First-principles data

compound & space group & case & functional & remark & result \\
\hline
IrSi & Pnma & La migration by the vacancy mechanism, on Si's site, paired with a vacancy of Si, axes b < a < c & r2SCAN meta-GGA & - & Bader charge on La at the saddle point 1.39 e; μ(La) at the transition state 0 μB; relaxation volume ΔV$_{rel}$ at the transition state 14.3 Å3; closest La-Ir contact in the saddle-point configuration 2.62 angstrom; closest La-Si contact in the saddle-point configuration 2.97 angstrom \\
interstitial La in amorphous Zr$_{41}$Si$_{11}$N$_{48}$ & - & relaxed from the largest voids, mean over sites & r2SCAN meta-GGA & a learned potential made the glass & Bader partial charge of lanthanum at rest, not at the saddle point 1.57 e; Bader volume of La at its equilibrium site 21.3 Å3; atomic magnetic moment of La at a local energy minimum 0 μB; d$_{NN}$ of La at its relaxed site 2.38 angstrom \\
Si$_2$Ti & Cmcm & vacancy-assisted lanthanum migration, on Si's site, paired with a vacancy of Si, axes a < c < b & r2SCAN meta-GGA & - & Bader charge on La at the saddle point 0.99 e; μ(La) at the transition state 0 μB; relaxation volume ΔV$_{rel}$ at the transition state 18.3 Å3; closest La-Ti contact in the saddle-point configuration 2.67 angstrom; closest La-Si contact in the saddle-point configuration 2.87 angstrom \\